Calculated properties

formula; space group; case; method; average nearest-neighbor distance ⟨d_NN⟩ [angstrom]; shortest Ti nearest-neighbour distance [angstrom]; largest Ti–ligand distance in the first coordination shell [angstrom]
TiV2Ta3Ge3; Amm2; +2.25% shear strain between [001] and [100]; GGA-PBEsol; 2.540; 2.471; 3.023